At the PBEsol level, Co6WTa (P4/mmm) (biaxial ε∥ = -1.2%, (001) plane) shows an electronic DOS in a window of about ±0.2 eV centered on the Fermi energy of 0.926 states/eV per atom, a strain energy per atom of 5.061 meV per atom and an average in-plane stress (tensile positive) of -5.942 GPa.